Calculated properties

Formula; Space group; System; Method; Near-Fermi-level density of states (DOS, window half-width ≈ 0.2 eV) [states/eV per atom]
Lu2Mo2C3; C2/m; -; SCAN; 0.297
TiGe3; Cmcm; on the lattice of ScGe3; GGA-PBEsol; 0.457